First-principles data

Crystal; Case; Functional; Smaller of the two new Si–Si bond distances in the product structure [Å]; Larger of the two new Si–Si bond distances in the product structure [Å]
otherwise H-covered Si(001)-2×1 with unrebonded SB steps; reaction Si2H6(g) → SiH3* + SiH3* (dissociative adsorption) at two neighbouring atoms of a step's edge (bare Si and bare Si), 4.73 nm² cell; r2SCAN+rVV10; 2.35; 2.35